compound; space group; theory; total magnetic moment per atom [μB per atom]
palmierite-type Ba3Nb2O8; R-3m; r2SCAN; 0.00